{"formula": "(110) CdHgTe₂ surface", "sg": "Pmc2₁, orthorhombic", "case": "11.9 Å thick film", "xc": "hybrid DFT (HSE06)", "computed energy band gap [eV]": 1.42}
{"formula": "(111) CaF2-type PtAl₂ surface", "case": "6.8 Å thick film", "xc": "PW91", "remark": "doubtful: it includes the strain energy of another functional's geometry", "surface energy per unit area [J m⁻²]": 1.18}